Computed values

Crystal & Space group & Case & Functional & Remark & Result \\
\hline
InGaAlP$_3$ & P2$_1$, #4 & neutral vacancy on the P sublattice (V$_{P}$) (next to 1 Al, 2 Ga and 1 In), 24 atoms per supercell & DFT (LDA) & doubtful & net spin moment of the cell 0.000 μB; largest spin moment on one atom 0.000 μB \\
Tl$_3$FeCl$_5$ & Fmmm, #69 & neutral vacancy on the Tl sublattice (V$_{Tl}$) (9-fold site), 36 atoms per supercell & MS1 & - & net spin moment of the cell 17 μB; largest spin moment on one atom 3.635 μB \\
GaAl2P3 & P3m1 & neutral P vacancy (next to 4 Al), 24-atom cell & r2SCAN+D3(BJ) & doubtful: the moment doesn't fit the electron count, so bands are partly filled on this k-mesh & net spin moment of the cell 0.817 μB; largest spin moment on one atom 0.059 μB \\
Ga$_3$Al$_4$BN$_8$ & Cm, #8 & neutral vacancy on the Al sublattice (V$_{Al}$) (site 3 of 3), 32 atoms per supercell & DFT-PBEsol & doubtful: the cell, or its vacuum, may be too small for this result & net spin moment of the cell 1 μB; largest spin moment on one atom 0.348 μB \\
TiS3 & P21/m & Al substituting for Ti, 1 in 8 & optB88-vdW & doubtful & net spin moment of the cell 0.001 μB; largest spin moment on one atom 0.000 μB \\
InMoO$_4$F & C2/m, #12 & P dopant on an O site (P$_{O}$) (site 3 of 3), 1 out of 16 & DFT-PBEsol & - & net spin moment of the cell 1 μB; largest spin moment on one atom 0.418 μB \\
HfSn$_3$O$_8$ & Cm, #8 & In dopant on a Sn site (In$_{Sn}$) (site 1 of 3), 1 out of 9 & DFT-PBEsol & - & net spin moment of the cell 1 μB; largest spin moment on one atom 0.197 μB \\
ZnTe & F$\bar{4}$3m, #216 & vanadium dopant on a Zn site, 25% V substitution & DFT-HSE06 & - & net spin moment of the cell 3 μB; largest spin moment on one atom 2.583 μB \\
AgCuHgSnS$_4$ & I$\bar{4}$, #82 & Mn dopant on a Cu site (Mn$_{Cu}$), 1 out of 8 & DFT-PBEsol & doubtful: the moment doesn't fit the electron count, so bands are partly filled on this k-mesh & net spin moment of the cell 4.75 μB; largest spin moment on one atom 3.915 μB \\
LiYW2O8 & P2/c & Pb substituting for Li, 1 in 4 & DFT-r2SCAN & - & net spin moment of the cell 1 μB; largest spin moment on one atom 0.164 μB \\
Ga7P6Sb & R3m & neutral P vacancy (site 4 of 6), 42-atom cell & DFT-HSE06 & doubtful & net spin moment of the cell 1 μB; largest spin moment on one atom 0.159 μB \\
SrMnP & P4/nmm, #129 & Re dopant on a Mn site (Re$_{Mn}$), 1 out of 8 & DFT-PBEsol & doubtful & net spin moment of the cell 11.65 μB \\
KInBr3 & P-3 & Sr substituting for K (9-fold site), 1 in 8 & r2SCAN+D3(BJ)-ATM & - & net spin moment of the cell 1 μB; largest spin moment on one atom 0.217 μB \\
CuZnP$_2$O$_7$ & C2, #5 & neutral Cu antisite on the P site (Cu$_{P}$), 33 atoms per supercell & AM05 & - & net spin moment of the cell 2.931 μB; largest spin moment on one atom 0.716 μB \\
Hg4ZnSe5 & I-4m2 & Ag substituting for Zn, 1 in 5 & DFT-r2SCAN & doubtful & net spin moment of the cell 0.499 μB; largest spin moment on one atom 0.066 μB \\
rhombohedral LaGaO3 & R-3c & P substituting for O, 4.17% P & SOGGA11 & - & net spin moment of the cell 1 μB; largest spin moment on one atom 0.257 μB \\